Computed values

mBEEF gives MgSc2HfO6 (space group R3) a calculated bandgap of 5.1 eV.

LDA predicts that trigonal Cd3 Mg1 S3 Te1 (space group P3m1) (remark: doubtful: it includes the strain energy of another functional's geometry) has a heat of formation of -0.7 eV per atom.

r²SCAN+D3(BJ)-ATM gives Li2ZrF6 (space group P-31m) (remark: without LO-TO splitting) an ω_max(Γ) of 583 cm⁻¹.

PET-OMat-S (machine-learned potential) gives YV2Ge2 (space group I4/mmm) a V/N of 17 Å³/atom.